Calculations on hexagonal YNi4Cu [P-6m2, no. 187] with DFT-PBEsol yield a volume of 13.2 Å³ per atom.
With DFT-r2SCAN, we obtain for tetragonal NaLiIn [I-4, no. 82] a volume of 26.2 Å³ per atom.
Calculations on triclinic BiP6F3 [P-1, no. 2] with r2SCAN+rVV10 yield a volume of 17.7 Å³ per atom.
Calculations on Sr2AlSbO6 [Fm-3m] with DFT-PBE yield a volume of 12.1 Å³ per atom.